Relaxed structures from a DFT study of interstitial H in amorphous In-Hf oxide (In:Hf = 5:1)

They can include metastable forms and reference structures, such as a clean host or a free molecule. Learned potentials proposed many of the starting structures, and made any amorphous part.

A periodic cell (HHf10In50O95, charge +1), relaxed in r2SCAN:
156
Lattice="12.7366 0 0 0 12.7366 0 0 0 12.7366" pbc="T T T"
In 8.976 0.377 0.081
O 4.823 11.109 0.116
O 1.867 1.956 0.342
O 5.913 4.17 0.309
In 4.709 8.541 0.437
O 0.512 11.501 0.45
In 10.024 3.979 0.625
In 7.116 5.949 0.69
In 3.251 5.313 0.763
O 2.85 9.348 0.836
O 11.356 6.032 0.893
O 4.976 6.567 0.928
O 8.951 7.12 0.894
In 8.495 9.169 0.897
O 10.15 11.716 1.009
In 6.934 2.661 1.219
O 5.177 1.169 1.346
O 1.261 4.621 1.379
Hf 6.085 12.128 1.432
H 4.657 3.557 1.546
In 1.282 8.055 1.462
In 0.225 2.731 1.561
O 8.317 4.371 1.728
O 7.723 0.746 1.902
In 3.152 1.393 1.947
O 2.809 12.01 1.944
O 10.954 2.783 2.114
O 3.864 3.598 2.124
O 7.619 10.701 2.15
O 10.089 9.136 2.339
O 2.775 6.695 2.504
In 0.651 11.797 2.538
O 5.041 8.939 2.633
O 0.97 1.123 2.692
In 10.614 7.106 2.683
O 6.899 6.251 2.901
In 3.397 10.229 2.911
Hf 9.605 11.064 2.899
O 1.299 9.737 2.956
O 0.055 7.236 3.054
In 4.94 6.896 3.244
O 5.33 11.581 3.285
O 6.63 3.143 3.358
In 1.287 5.463 3.427
O 11.62 11.009 3.534
O 0.416 3.531 3.714
Hf 8.01 4.818 3.842
O 9.996 5.487 3.835
In 7.997 1.396 3.924
O 9.569 0.008 4.05
O 3.47 1.572 4.127
In 6.485 9.908 4.068
In 4.747 3.286 4.202
In 11.063 3.31 4.161
In 12.619 9.137 4.335
O 9.04 3.049 4.477
O 4.46 5.343 4.515
O 8.497 10.178 4.491
In 1.245 1.717 4.71
O 10.942 8.059 4.825
O 0.801 12.319 4.937
O 3.321 10.57 4.976
O 5.745 8.142 5.118
In 4.625 12.47 5.119
O 6.434 0.898 5.214
In 11.338 12.453 5.191
O 1.875 5.072 5.368
O 11.88 1.677 5.504
O 8.667 7.286 5.516
O 7.309 4.983 5.738
Hf 9.469 9.158 5.874
O 11.27 4.346 6.015
In 10.436 6.258 6.025
O 5.769 10.858 6.108
O 3.081 7.467 6.331
In 4.305 9.185 6.34
O 0.54 9.513 6.286
O 10.705 10.804 6.268
O 4.602 3.466 6.37
Hf 3.639 5.545 6.381
In 1.868 11.335 6.444
In 6.925 7.014 6.556
O 3.337 0.116 6.721
O 1.518 2.35 6.752
In 0.602 4.44 6.908
In 7.168 0.867 7.128
O 7.959 9.228 7.244
O 0.002 6.454 7.267
O 8.104 2.667 7.423
In 6.458 4.007 7.419
In 3.515 2.065 7.482
O 5.373 5.904 7.476
In 10.087 3.294 7.6
In 1.477 8.008 7.572
O 10.409 8.181 7.553
O 2.744 9.896 7.733
In 12.657 1.349 7.76
In 11.88 10.137 7.879
O 10.611 1.059 7.977
O 2.495 4.845 7.954
O 9.902 5.46 8.138
In 6.529 10.59 8.083
O 0.467 11.983 8.084
O 5.486 1.448 8.179
O 12.131 3.382 8.319
O 5.25 8.83 8.29
O 7.913 12.146 8.278
O 7.643 6.97 8.69
In 11.5 6.823 8.887
Hf 8.904 8.736 9.024
O 10.124 10.307 9.013
O 12.724 8.679 9.09
In 9.905 12.302 9.237
O 2.39 7.55 9.53
O 3.396 2.308 9.587
O 7.064 4.09 9.557
In 3.596 9.599 9.571
O 9.71 3.429 9.819
In 5.839 7.248 9.796
O 5.134 11.352 9.798
In 2.606 5.455 9.95
In 4.745 0.675 10.028
Hf 8.651 5.463 9.97
O 7.453 9.752 9.955
O 0.48 1.523 10.063
O 4.601 5.689 10.213
O 9.783 7.314 10.173
In 0.869 12.123 10.242
In 11.754 3.109 10.348
In 8.024 2.292 10.442
O 1.02 4.168 10.658
O 11.658 11.707 10.678
O 9.128 0.592 10.767
O 1.949 10.261 10.809
O 12.186 6.587 10.885
In 0.97 8.268 10.978
O 4.84 8.802 11.035
O 2.754 0.188 11.106
O 6.035 1.929 11.084
In 5.386 3.983 11.05
Hf 2.109 2.391 11.153
O 7.181 6.252 11.252
Hf 6.275 10.488 11.395
O 9.691 5.312 11.697
O 3.336 3.981 11.787
O 9.91 9.231 12.081
Hf 10.492 7.233 12.151
O 11.869 3.392 12.389
In 0.253 5.299 12.395
O 1.885 6.748 12.394
In 11.502 10.594 12.447
O 7.256 11.9 12.413
O 8.595 2.45 12.562
In 2.622 11.314 12.643
O 12.464 8.607 12.697
O 6.709 9.003 12.7

A periodic cell (HHf10In50O95, charge +1), relaxed in HSE06:
156
Lattice="12.7366 0 0 0 12.7366 0 0 0 12.7366" pbc="T T T"
In 8.958 0.348 0.083
O 4.816 11.103 0.129
O 5.939 4.151 0.3
O 1.88 1.986 0.352
In 4.712 8.542 0.448
O 0.517 11.488 0.47
In 10.024 3.973 0.619
In 7.107 5.935 0.689
In 3.226 5.317 0.755
O 11.344 6.052 0.895
O 4.961 6.563 0.908
O 8.913 7.118 0.868
In 8.487 9.159 0.889
O 2.86 9.343 0.853
O 10.143 11.704 1.007
In 6.933 2.649 1.235
O 5.174 1.155 1.352
O 1.244 4.631 1.381
Hf 6.082 12.116 1.443
H 4.665 3.576 1.505
In 1.285 8.06 1.464
In 0.24 2.741 1.569
O 8.318 4.362 1.713
O 7.713 0.74 1.911
In 3.156 1.387 1.941
O 2.814 12.001 1.953
O 10.987 2.831 2.114
O 3.879 3.614 2.086
O 7.626 10.688 2.147
O 10.069 9.105 2.342
O 2.768 6.683 2.498
In 0.662 11.789 2.541
O 0.962 1.115 2.687
In 10.632 7.105 2.694
O 5.032 8.922 2.651
O 6.871 6.215 2.887
In 3.398 10.222 2.923
Hf 9.604 11.037 2.897
O 1.306 9.73 2.972
O 0.062 7.238 3.054
In 4.93 6.879 3.227
O 5.339 11.558 3.303
O 6.62 3.121 3.365
In 1.285 5.466 3.427
O 11.629 10.989 3.522
O 0.428 3.528 3.729
Hf 8.012 4.792 3.817
O 9.978 5.511 3.838
In 8.005 1.369 3.929
O 9.577 12.721 4.038
O 3.461 1.603 4.098
In 6.484 9.891 4.085
In 4.73 3.3 4.172
In 11.078 3.296 4.171
In 12.629 9.133 4.348
O 9.051 3.032 4.41
O 4.432 5.341 4.5
O 8.494 10.155 4.49
In 1.25 1.703 4.702
O 10.959 8.057 4.848
O 0.804 12.31 4.935
O 3.331 10.55 4.984
O 5.748 8.144 5.133
In 4.655 12.445 5.132
O 6.475 0.841 5.224
In 11.351 12.436 5.16
O 1.851 5.112 5.374
O 11.878 1.653 5.494
O 8.679 7.308 5.555
O 7.336 4.998 5.714
Hf 9.487 9.169 5.891
O 11.253 4.346 6.019
In 10.412 6.247 6.02
O 5.76 10.838 6.128
O 0.548 9.514 6.295
O 10.731 10.812 6.268
O 4.613 3.457 6.355
Hf 3.633 5.539 6.378
O 3.088 7.464 6.376
In 4.306 9.175 6.358
In 1.877 11.329 6.437
In 6.93 7.014 6.546
O 3.322 0.132 6.66
O 1.509 2.347 6.739
In 0.6 4.448 6.911
In 7.169 0.888 7.146
O 0.017 6.448 7.315
O 7.977 9.261 7.257
O 8.111 2.686 7.359
In 6.477 4.025 7.381
O 5.391 5.892 7.427
In 3.514 2.06 7.458
In 10.087 3.301 7.63
In 1.474 8.012 7.587
O 10.41 8.197 7.571
O 2.747 9.901 7.741
In 12.655 1.353 7.753
O 2.501 4.827 7.947
In 11.891 10.156 7.889
O 10.622 1.08 8.02
O 9.903 5.466 8.146
In 6.533 10.597 8.091
O 0.479 11.998 8.09
O 5.459 1.407 8.157
O 12.137 3.382 8.314
O 5.247 8.847 8.311
O 7.909 12.157 8.27
O 7.629 6.994 8.695
In 11.491 6.844 8.893
Hf 8.907 8.758 9.027
O 10.134 10.333 9.012
O 12.725 8.692 9.09
In 9.891 12.317 9.244
O 7.088 4.082 9.528
O 2.37 7.542 9.547
O 3.358 2.257 9.557
In 3.591 9.607 9.578
O 9.721 3.422 9.83
In 5.839 7.267 9.81
O 5.125 11.37 9.81
In 2.614 5.451 9.93
In 4.744 0.691 10.02
Hf 8.643 5.473 9.964
O 7.453 9.77 9.964
O 0.479 1.536 10.08
O 4.611 5.685 10.144
O 9.764 7.322 10.177
In 11.773 3.116 10.344
In 0.872 12.137 10.25
In 8.035 2.309 10.487
O 1.033 4.182 10.665
O 11.675 11.711 10.695
O 9.092 0.58 10.773
O 1.954 10.261 10.812
O 12.167 6.597 10.888
O 6.027 1.966 11.041
In 5.417 4.03 11.045
In 0.961 8.27 10.98
O 4.833 8.807 11.039
O 2.736 0.184 11.13
Hf 2.117 2.399 11.152
O 7.146 6.219 11.246
Hf 6.254 10.495 11.396
O 9.67 5.31 11.697
O 3.355 4.003 11.757
O 9.922 9.23 12.101
Hf 10.472 7.226 12.155
O 11.865 3.417 12.376
In 0.241 5.312 12.396
O 1.862 6.752 12.414
O 7.233 11.905 12.421
In 11.512 10.596 12.451
O 8.601 2.423 12.587
O 12.488 8.626 12.696
O 6.698 9.018 12.704
In 2.616 11.302 12.653

A periodic cell (HHf10In50O95, charge -1), relaxed in r2SCAN:
156
Lattice="12.7366 0 0 0 12.7366 0 0 0 12.7366" pbc="T T T"
O 6.055 4.212 0.148
O 4.883 11.192 0.094
In 9.037 0.46 0.186
O 2.014 2.16 0.274
In 4.725 8.477 0.415
O 0.543 11.498 0.461
In 10.047 4.038 0.638
In 7.173 5.975 0.657
O 2.914 9.377 0.82
O 11.356 6.053 0.869
O 8.962 7.161 0.892
In 8.524 9.206 0.877
In 3.416 5.138 1.002
O 5.09 6.567 1.031
O 10.213 11.727 1
O 5.229 1.21 1.318
In 6.858 2.727 1.27
O 1.207 4.697 1.371
In 1.331 8.033 1.416
Hf 6.137 12.169 1.417
In 0.252 2.782 1.466
O 8.33 4.409 1.765
O 7.742 0.794 1.94
In 3.214 1.522 1.921
O 2.861 12.067 1.923
O 10.987 2.796 2.091
O 7.675 10.748 2.128
O 10.107 9.131 2.338
O 3.607 3.595 2.443
O 2.844 6.687 2.508
In 0.71 11.818 2.525
O 0.991 1.171 2.586
O 5.089 8.976 2.635
In 10.644 7.098 2.667
O 1.35 9.73 2.919
In 3.439 10.265 2.871
Hf 9.653 11.061 2.887
O 6.981 6.298 2.971
O 0.092 7.242 3.027
In 5.016 6.94 3.282
O 5.4 11.625 3.274
O 6.638 3.159 3.418
In 1.339 5.434 3.403
O 11.663 10.978 3.512
O 0.409 3.534 3.726
Hf 8.026 4.827 3.867
O 10.035 5.486 3.858
O 9.627 0.015 4.024
In 8.023 1.397 3.97
O 3.538 1.47 4.133
In 6.51 9.949 4.068
In 4.699 3.311 4.212
In 11.095 3.285 4.167
In 12.662 9.103 4.287
O 9.08 3.049 4.493
O 8.522 10.184 4.479
In 1.316 1.726 4.605
O 4.572 5.406 4.598
O 10.963 8.055 4.817
O 0.856 12.328 4.803
O 3.369 10.561 4.943
O 5.78 8.19 5.136
In 4.637 12.513 5.1
In 11.41 12.406 5.156
O 6.502 0.872 5.288
O 1.871 5.204 5.375
O 8.686 7.284 5.535
O 11.876 1.616 5.588
O 7.327 4.989 5.783
Hf 9.49 9.157 5.871
In 10.464 6.251 6.015
O 11.29 4.313 6.056
O 0.549 9.519 6.24
O 5.789 10.913 6.153
O 10.711 10.804 6.25
O 4.568 3.445 6.426
Hf 3.639 5.559 6.383
O 3.13 7.498 6.374
In 4.334 9.231 6.356
In 1.869 11.34 6.379
O 1.539 2.519 6.519
In 6.924 7.015 6.549
O 3.297 0.129 6.64
In 0.605 4.455 6.923
In 7.082 0.918 7.246
O 12.735 6.47 7.243
O 7.959 9.272 7.224
In 6.439 4.024 7.439
O 8.123 2.674 7.472
O 5.361 5.938 7.548
In 1.477 8.051 7.537
In 3.373 2.026 7.574
O 10.412 8.197 7.556
In 0.076 1.429 7.699
In 10.148 3.334 7.675
O 2.753 9.944 7.723
In 11.861 10.159 7.911
O 0.368 11.949 7.908
O 2.505 4.825 7.957
O 9.904 5.475 8.129
In 6.567 10.642 8.122
O 5.337 1.431 8.258
O 5.271 8.86 8.299
O 10.791 1.213 8.376
O 12.21 3.385 8.496
O 7.894 12.29 8.501
O 7.64 6.99 8.654
In 11.507 6.8 8.881
O 10.025 10.348 8.928
O 1.87 1.337 8.956
Hf 8.885 8.725 9.008
O 12.727 8.665 9.06
In 9.973 12.302 9.358
O 2.421 7.62 9.481
O 7.007 4.121 9.573
In 3.627 9.639 9.564
O 9.603 3.499 9.841
In 5.801 7.226 9.761
O 5.162 11.359 9.809
In 2.637 5.561 9.887
Hf 8.612 5.505 9.985
O 7.467 9.764 9.961
In 0.988 12.187 10.027
In 4.738 0.693 10.157
O 3.791 2.693 10.171
O 9.801 7.327 10.153
In 11.366 2.522 10.432
O 4.575 5.699 10.381
In 8.066 2.284 10.514
O 11.818 11.435 10.464
O 1.389 4.204 10.802
O 1.978 10.306 10.768
O 9.647 0.853 10.918
O 0.189 1.285 10.857
O 12.192 6.595 10.861
Hf 1.968 2.253 11.023
In 5.351 3.866 10.994
In 0.973 8.318 10.963
O 4.861 8.815 11.036
O 6.21 1.779 11.148
O 2.862 0.168 11.159
O 7.203 6.401 11.21
Hf 6.303 10.515 11.413
O 9.611 5.369 11.728
Hf 10.513 7.261 12.134
O 9.915 9.265 12.05
H 3.491 4.338 12.194
O 11.839 3.471 12.297
In 0.314 5.3 12.312
O 1.846 6.879 12.366
In 11.562 10.62 12.383
O 7.371 11.932 12.38
O 8.595 2.496 12.631
In 2.639 11.341 12.63
O 12.436 8.64 12.677
O 6.71 9.047 12.731

A periodic cell (HHf10In50O95, charge -1), relaxed in HSE06:
156
Lattice="12.7366 0 0 0 12.7366 0 0 0 12.7366" pbc="T T T"
O 6.697 9.067 0.003
O 6.08 4.192 0.13
O 4.875 11.197 0.101
In 9.024 0.432 0.182
O 2.008 2.162 0.278
In 4.732 8.482 0.434
O 0.548 11.486 0.474
In 10.054 4.039 0.633
In 7.166 5.96 0.656
O 2.926 9.372 0.841
O 11.343 6.063 0.871
O 8.936 7.156 0.871
In 8.515 9.192 0.872
In 3.405 5.14 1.023
O 5.096 6.573 1.036
O 10.211 11.723 1.001
O 5.23 1.198 1.32
In 6.858 2.714 1.271
O 1.19 4.705 1.377
In 1.326 8.042 1.418
Hf 6.139 12.158 1.425
In 0.27 2.792 1.477
O 8.331 4.402 1.746
O 7.735 0.788 1.948
In 3.219 1.512 1.915
O 2.862 12.055 1.929
O 11.019 2.839 2.089
O 7.685 10.738 2.123
O 10.088 9.107 2.343
O 3.624 3.576 2.418
O 2.836 6.674 2.504
In 0.716 11.813 2.526
O 0.993 1.165 2.587
In 10.652 7.097 2.67
O 5.081 8.966 2.664
O 1.347 9.725 2.93
In 3.433 10.255 2.883
Hf 9.648 11.04 2.885
O 6.972 6.273 2.969
O 0.09 7.25 3.026
In 5.025 6.93 3.278
O 5.41 11.608 3.288
O 6.633 3.14 3.413
In 1.323 5.445 3.404
O 11.665 10.971 3.504
O 0.419 3.533 3.736
Hf 8.03 4.802 3.842
O 10.019 5.508 3.86
In 8.023 1.375 3.977
O 9.619 12.729 4.024
O 3.543 1.471 4.124
In 6.503 9.941 4.097
In 4.694 3.309 4.19
In 11.109 3.269 4.173
In 12.661 9.107 4.296
O 9.091 3.029 4.438
O 8.515 10.162 4.478
In 1.312 1.711 4.599
O 4.547 5.397 4.574
O 10.976 8.054 4.839
O 0.85 12.319 4.807
O 3.373 10.542 4.949
In 11.408 12.402 5.139
In 4.647 12.503 5.095
O 5.783 8.189 5.155
O 6.521 0.84 5.303
O 1.851 5.226 5.373
O 11.876 1.603 5.567
O 8.695 7.308 5.573
O 7.353 5 5.761
Hf 9.503 9.168 5.886
In 10.439 6.242 6.007
O 11.275 4.318 6.054
O 0.557 9.515 6.245
O 5.772 10.897 6.166
O 10.738 10.81 6.252
O 4.58 3.433 6.407
Hf 3.635 5.552 6.371
O 3.132 7.491 6.404
In 4.331 9.22 6.372
In 1.872 11.326 6.375
O 1.524 2.514 6.503
In 6.93 7.012 6.545
O 3.284 0.122 6.597
In 0.603 4.459 6.919
O 7.978 9.309 7.24
In 7.061 0.943 7.267
O 0.015 6.461 7.286
O 8.12 2.688 7.422
In 6.455 4.044 7.406
In 3.368 2.006 7.521
O 5.375 5.922 7.493
In 1.475 8.049 7.55
O 10.414 8.214 7.573
In 0.089 1.432 7.715
In 10.145 3.338 7.681
O 2.756 9.939 7.729
O 2.51 4.814 7.943
In 11.873 10.172 7.918
O 0.394 11.953 7.932
O 9.905 5.479 8.13
In 6.564 10.648 8.126
O 5.294 1.408 8.254
O 5.267 8.869 8.32
O 10.801 1.213 8.367
O 12.207 3.383 8.479
O 7.885 12.296 8.475
O 7.628 7.016 8.657
O 1.903 1.378 8.943
In 11.498 6.819 8.883
O 10.043 10.371 8.934
Hf 8.89 8.75 9.012
O 12.729 8.677 9.059
In 9.967 12.32 9.348
O 7.024 4.12 9.548
O 2.404 7.609 9.495
In 3.62 9.635 9.571
O 9.607 3.486 9.834
In 5.812 7.25 9.789
O 5.152 11.372 9.818
In 2.651 5.554 9.864
Hf 8.607 5.515 9.977
O 7.466 9.782 9.968
In 0.983 12.184 10.049
In 4.726 0.706 10.163
O 9.787 7.334 10.152
O 3.813 2.693 10.264
O 4.594 5.687 10.314
In 11.381 2.551 10.425
O 11.823 11.451 10.493
In 8.088 2.292 10.554
O 0.19 1.303 10.811
O 1.405 4.223 10.804
O 1.983 10.294 10.778
O 9.626 0.837 10.918
O 12.175 6.599 10.861
Hf 1.973 2.262 11.022
In 5.384 3.881 10.977
In 0.96 8.317 10.965
O 4.854 8.818 11.047
O 6.229 1.78 11.109
O 2.835 0.154 11.153
O 7.195 6.393 11.208
Hf 6.284 10.523 11.413
O 9.606 5.36 11.718
Hf 10.499 7.256 12.134
O 9.915 9.263 12.066
H 3.482 4.443 12.182
O 11.843 3.487 12.284
In 0.316 5.311 12.31
O 1.805 6.902 12.383
In 11.563 10.619 12.389
O 7.351 11.936 12.387
In 2.635 11.328 12.639
O 8.611 2.47 12.654
O 12.435 8.656 12.673

A periodic cell (Hf10In50O95), relaxed in r2SCAN:
155
Lattice="12.7366 0 0 0 12.7366 0 0 0 12.7366" pbc="T T T"
O 4.878 11.108 0.11
In 8.998 0.469 0.184
O 2.055 2.18 0.269
O 5.524 4.158 0.252
In 4.713 8.537 0.418
O 0.523 11.483 0.451
In 9.997 4.027 0.607
In 7.1 6.006 0.668
O 2.882 9.372 0.833
O 11.373 6.026 0.867
O 8.967 7.133 0.862
In 8.53 9.185 0.864
O 5.046 6.611 1.009
O 10.182 11.722 0.983
In 3.518 5.125 1.077
In 6.731 2.725 1.204
O 5.183 1.162 1.286
O 1.344 4.689 1.314
In 0.25 2.797 1.438
In 1.324 8.015 1.42
Hf 6.122 12.136 1.412
O 8.183 4.404 1.647
O 7.695 0.801 1.907
In 3.19 1.485 1.926
O 2.834 12.047 1.921
O 10.959 2.815 2.047
O 7.66 10.726 2.116
O 10.106 9.116 2.322
O 3.567 3.566 2.462
In 0.68 11.803 2.518
O 0.956 1.166 2.554
O 2.861 6.697 2.557
O 5.08 8.988 2.638
In 10.633 7.081 2.653
O 6.937 6.306 2.935
O 1.322 9.717 2.924
In 3.41 10.253 2.88
Hf 9.639 11.049 2.872
O 0.085 7.212 3.024
In 4.993 6.975 3.329
O 5.393 11.625 3.277
O 6.591 3.149 3.375
In 1.35 5.427 3.392
O 11.639 10.968 3.509
O 0.376 3.55 3.658
Hf 7.959 4.81 3.837
O 9.964 5.468 3.809
In 7.984 1.384 3.932
O 9.591 0.006 4.003
O 3.503 1.448 4.13
In 11.059 3.288 4.13
In 6.502 9.951 4.075
In 4.678 3.277 4.219
In 12.635 9.087 4.286
O 9.036 3.05 4.413
O 8.517 10.164 4.471
In 1.268 1.722 4.575
O 4.582 5.386 4.599
O 10.938 8.025 4.809
O 0.831 12.326 4.794
O 3.361 10.55 4.947
O 5.768 8.18 5.144
In 11.378 12.406 5.145
In 4.622 12.501 5.096
O 6.47 0.889 5.276
O 1.88 5.156 5.363
O 11.841 1.626 5.548
O 8.651 7.277 5.548
O 7.3 4.993 5.755
Hf 9.481 9.145 5.87
O 11.271 4.31 6.027
In 10.405 6.223 5.997
O 0.535 9.511 6.234
O 10.703 10.793 6.246
O 5.793 10.908 6.154
O 4.567 3.424 6.406
Hf 3.636 5.538 6.37
O 3.131 7.474 6.375
In 4.324 9.225 6.363
In 1.855 11.333 6.367
O 1.513 2.491 6.491
O 3.298 0.106 6.647
In 6.901 7.02 6.592
In 0.595 4.434 6.902
In 7.065 0.892 7.229
O 7.947 9.239 7.229
O 0.033 6.443 7.262
O 8.132 2.645 7.435
In 6.442 3.988 7.401
In 3.363 2.015 7.542
In 1.472 8.051 7.527
O 5.348 5.902 7.595
O 10.404 8.172 7.552
In 0.082 1.413 7.701
In 10.157 3.309 7.659
O 2.744 9.935 7.718
O 2.524 4.738 7.937
In 11.859 10.151 7.909
O 0.372 11.945 7.907
O 9.892 5.454 8.118
In 6.57 10.625 8.124
O 5.333 1.449 8.262
O 5.273 8.833 8.293
O 10.796 1.2 8.373
O 12.218 3.378 8.492
O 7.883 12.298 8.52
O 7.611 6.971 8.714
O 1.889 1.346 8.948
In 11.508 6.788 8.866
O 10.015 10.334 8.912
Hf 8.889 8.705 9.011
O 12.727 8.655 9.055
In 9.983 12.284 9.361
O 7.017 4.078 9.524
O 2.43 7.603 9.463
In 3.635 9.626 9.554
O 9.603 3.471 9.822
In 2.626 5.549 9.819
In 5.758 7.153 9.791
O 5.163 11.346 9.813
Hf 8.633 5.462 9.98
O 7.48 9.759 9.955
In 0.989 12.159 10.022
In 4.736 0.683 10.153
O 3.809 2.681 10.246
O 9.791 7.297 10.157
In 8.075 2.216 10.44
In 11.365 2.5 10.433
O 11.816 11.411 10.448
O 4.504 5.665 10.536
O 0.19 1.263 10.842
O 12.217 6.574 10.841
O 1.983 10.279 10.765
O 9.666 0.842 10.928
In 5.417 3.839 10.936
O 1.525 4.208 10.908
Hf 1.978 2.217 11.019
In 0.988 8.295 10.957
O 4.866 8.778 11.02
O 6.228 1.768 11.141
O 2.856 0.139 11.155
O 7.146 6.209 11.249
Hf 6.311 10.486 11.401
O 9.66 5.345 11.697
O 9.919 9.247 12.032
Hf 10.535 7.246 12.129
O 11.854 3.469 12.287
In 0.332 5.302 12.313
O 1.883 6.862 12.384
In 11.548 10.606 12.373
O 7.347 11.919 12.365
O 8.501 2.509 12.583
In 2.62 11.319 12.63
O 12.434 8.608 12.662
O 6.728 8.986 12.697

A periodic cell (HHf10In50O95, charge +1), relaxed in r2SCAN:
156
Lattice="12.7366 0 0 0 12.7366 0 0 0 12.7366" pbc="T T T"
In 8.939 0.397 0.131
O 4.815 11.062 0.123
O 5.875 4.225 0.247
O 1.833 1.914 0.338
O 4.84 6.544 0.301
In 4.695 8.621 0.45
O 0.5 11.497 0.452
In 9.994 3.95 0.632
In 7.174 5.931 0.594
O 2.821 9.348 0.848
In 3.434 4.933 0.928
O 11.357 6.032 0.896
O 8.951 7.119 0.893
In 8.501 9.162 0.915
O 10.128 11.71 1.016
In 6.762 2.679 1.241
O 5.136 1.143 1.322
O 1.278 4.602 1.358
In 1.328 7.967 1.425
Hf 6.068 12.117 1.432
In 0.224 2.721 1.568
O 8.279 4.377 1.719
O 7.667 0.757 1.911
O 2.807 12.019 1.947
In 3.138 1.427 2.007
O 10.949 2.775 2.119
O 7.616 10.692 2.17
O 10.11 9.12 2.342
O 3.564 3.493 2.439
O 2.974 6.562 2.444
In 0.655 11.783 2.536
O 5.017 8.892 2.617
O 0.95 1.108 2.716
O 6.725 6.192 2.744
In 10.686 7.09 2.684
In 3.394 10.243 2.923
Hf 9.629 11.053 2.908
O 1.312 9.712 2.95
O 0.176 7.165 3.057
O 5.31 11.552 3.284
O 6.584 3.135 3.379
In 1.438 5.356 3.414
In 4.922 6.942 3.445
O 11.637 10.994 3.539
O 0.411 3.515 3.732
Hf 7.961 4.814 3.792
O 9.952 5.496 3.815
In 7.99 1.399 3.914
O 9.585 0.02 4.03
In 6.506 9.942 4.078
In 4.673 3.282 4.214
In 11.055 3.31 4.161
O 3.484 1.444 4.259
In 12.666 9.1 4.337
O 9.01 3.084 4.417
O 8.518 10.185 4.5
In 1.247 1.708 4.727
O 4.532 5.354 4.655
O 10.975 8.029 4.801
O 3.32 10.563 4.992
O 0.805 12.315 4.974
O 5.769 8.16 5.128
O 6.48 0.833 5.229
In 11.348 12.446 5.186
In 4.621 12.47 5.154
O 1.938 5.017 5.401
O 11.867 1.674 5.526
O 8.659 7.298 5.482
O 7.284 5.013 5.713
Hf 9.494 9.146 5.866
O 11.276 4.341 6.01
In 10.408 6.233 5.996
O 5.782 10.845 6.107
O 3.113 7.457 6.339
O 0.558 9.493 6.292
O 10.722 10.79 6.256
O 4.594 3.461 6.41
In 4.305 9.199 6.358
Hf 3.65 5.528 6.476
In 1.872 11.331 6.473
In 6.943 7.009 6.57
O 3.384 0.043 6.847
O 1.528 2.331 6.778
In 0.62 4.429 6.924
In 7.218 0.859 7.138
O 7.987 9.239 7.237
O 0.031 6.44 7.266
O 8.132 2.682 7.357
In 6.473 3.983 7.398
In 3.53 2.026 7.497
O 10.421 8.165 7.536
In 10.105 3.288 7.611
O 5.396 5.905 7.591
In 1.493 7.994 7.584
In 12.653 1.337 7.77
O 2.747 9.88 7.752
In 11.889 10.122 7.872
O 10.609 1.061 8.019
O 2.491 4.866 8.043
O 9.901 5.448 8.118
In 6.554 10.591 8.083
O 0.454 11.963 8.093
O 5.535 1.464 8.178
O 12.139 3.383 8.33
O 5.271 8.827 8.274
O 7.925 12.154 8.333
O 7.676 6.972 8.654
In 11.509 6.799 8.871
Hf 8.928 8.732 9.021
O 10.139 10.305 9.002
O 12.723 8.66 9.091
In 9.927 12.296 9.292
O 2.411 7.563 9.531
O 3.45 2.308 9.606
O 7.049 4.075 9.557
In 3.597 9.593 9.59
In 5.833 7.223 9.703
O 9.709 3.435 9.826
O 5.155 11.333 9.794
In 4.767 0.644 10.002
In 2.583 5.489 10.049
Hf 8.658 5.461 9.959
O 7.477 9.744 9.95
O 0.479 1.5 10.05
O 9.798 7.298 10.16
In 0.864 12.095 10.241
In 11.765 3.104 10.36
O 4.582 5.762 10.438
In 8.042 2.292 10.487
O 1.036 4.133 10.688
O 11.656 11.686 10.69
O 9.185 0.618 10.823
O 1.943 10.252 10.821
O 12.163 6.543 10.873
In 5.348 3.886 10.985
In 0.95 8.261 10.984
O 4.87 8.807 11.018
O 2.758 0.166 11.088
O 6.052 1.877 11.089
Hf 2.108 2.335 11.158
O 7.206 6.309 11.189
Hf 6.297 10.46 11.387
O 9.641 5.308 11.721
O 3.354 3.884 11.806
H 4.782 6.361 12.058
Hf 10.494 7.228 12.148
O 9.889 9.224 12.072
O 1.843 6.768 12.34
O 11.843 3.394 12.396
In 0.271 5.295 12.406
O 7.244 11.889 12.422
In 11.488 10.58 12.462
O 8.513 2.462 12.606
O 12.427 8.591 12.702
O 6.711 8.988 12.721
In 2.607 11.326 12.652
